First-principles data

With HSE12s, we obtain for the point defect V_Co× in MgCoB [No. 129] (24 atoms per supercell) an electronic density of states near the Fermi level (within about 0.4 eV) of 0.214 states/eV per atom.